Computed values

MoSe2(0001) (P63/mmc) with a CuInSe2(101) (I-42d) overlayer / r2SCAN+rVV10 / interface separation energy: 0.226 J/m2 / smallest cross-interface atomic separation: 2.49 Å / dipole potential step across the interface: 0.230 eV
TiSi2(111) (Fddd) with a NdSb(100) (Fm-3m) overlayer / r2SCAN+rVV10 / interface separation energy: 1.01 J/m2 / smallest cross-interface atomic separation: 2.61 Å / Φ(NdSb) − Φ(TiSi2): -0.585 eV